First-principles data

[HSE06+D3] C30H18 (C2/c): shortest distance from H to its first shell of neighbours = 1.081 Å, longest distance from H to its first shell of neighbours = 1.084 Å
[HSE06+D3] C6H3Cl3 (C2/c): shortest distance from H to its first shell of neighbours = 1.081 Å, longest distance from H to its first shell of neighbours = 1.082 Å
[r2SCAN+D3(BJ)] C8H10P2 (P21/c): shortest distance from H to its first shell of neighbours = 1.092 Å, longest distance from H to its first shell of neighbours = 1.102 Å
[rev-vdW-DF2] LiH2I (P21/m): shortest distance from H to its first shell of neighbours = 0.766 Å, longest distance from H to its first shell of neighbours = 0.766 Å